Computed values

According to HSE06 on r2SCAN geometries, heavily Se-doped In2O3 (Ia-3) with 2.08% substitution on the O sublattice (9.5×10²⁰ cm⁻³) (periodic dopants in the neutral charge state, lattice vectors of the r2SCAN-relaxed undoped host, spin-orbit effects omitted) (remark: not checked against measurements) has a calculated average energy of the Se p in-gap band measured from the valence-band maximum of 0.61 eV, a calculated selenium p gap-level bottom, from the VBM of 0.35 eV, a calculated upper edge of the Se p gap level relative to the VBM of 0.87 eV, an electron occupancy of the Se p-derived defect level in the gap of 100 % and a Se share of the in-gap Se p level of 31 %.